Calculated properties

Within r2SCAN+rVV10, Ag₂GeTeS₂ in Cmc2₁ is found to have a density of 5.36 g/cm³, an energy above the lowest-energy combination of other phases of 46 meV atom⁻¹ and a cohesive energy of the solid of 3.37 eV/atom.

the Sn₃Se₃S (0 0 1) surface in P2₁/m was studied in r2SCAN+rVV10, where its specific surface energy equals 0.30 J/m^2.

the orthorhombic LaTiO₃ (0 0 1) surface was studied in r2SCAN+rVV10, where its valence band maximum below the vacuum level equals 2.76 eV.

KPrSiSe4 in P21 was studied in r²SCAN (remark: 4f moments left out), where its magnetic moment per atom equals 0.00 μB per atom.

Within r²SCAN, Ni₄Zn₃Ge in I4/mmm is found to have a B0 of 171 GPa.

In₂AlN₃ in Cmc2₁ was studied in r²SCAN, where its modulus of elasticity in shear equals 77 GPa and its modulus of elasticity equals 200 GPa.

Within HSE06, quartz-type BPO₄ is found to have a computed band gap of 9.35 eV.

Ag2HgGeTe3Se in Cm (temperature: 300) was studied in Boltzmann equation in the hybrid HSE06 (remark: k-mesh untested), where its mean phonon thermal conductivity at 300 K from Boltzmann transport with the HSE06 hybrid functional equals 0.48 W/m-K, its phonon thermal conductivity κph in the direction where it is lowest, from the Boltzmann equation with HSE06 at 300 K equals 0.45 W/m-K and its κL,max/κL,min at 300 K (HSE06, BTE) equals 1.11.

Na₂SrGeSe₄ in I4̄2m was studied in r2SCAN+rVV10, where its density equals 4.02 g/cm³, its energy above the lowest-energy combination of other phases equals 42 meV atom⁻¹ and its cohesive energy of the solid equals 3.62 eV/atom.

YMgGa₃ in Cmcm was studied in isotropic Eliashberg theory in r2SCAN, where its superconducting critical temperature Tc (isotropic Migdal–Eliashberg, r2SCAN, with any spin–orbit coupling correction) equals 1.0 K.

Within Boltzmann equation in r2SCAN+rVV10, Na₃CuTe₂ in Pnma is found to have a fractional contribution of intermode tunnelling to κph at T = 300 K from the phonon Boltzmann equation in r2SCAN of 16.00 %, a ratio of largest to smallest principal lattice thermal conductivity at 300 K from the phonon Boltzmann equation at the r²SCAN level of 2.42, a lowest directional κL at 300 K (r2SCAN, phonon BTE) of 0.56 W/m-K, an average frequency-normalised phonon linewidth at 300 K (Boltzmann transport, r2SCAN) of 4.40 % and an average lattice thermal conductivity at 300 K from the Boltzmann transport equation with r2SCAN of 0.90 W/m-K.

Within r2SCAN+rVV10, with independent particles, Y₃Zr₂Sb₃ in P6₃/mcm is found to have a thin-film extinction coefficient (k) at λ = 193 nm of 2.49 and a n_film(193 nm) of 1.78.